Computed values

ScGdSb [P4/nmm] by r²SCAN+rVV10 → net magnetic moment μ 0.16 Bohr magnetons per atom
CuSbF5 [C2/c] by r²SCAN+U+rVV10 → net magnetic moment μ 0.00 Bohr magnetons per atom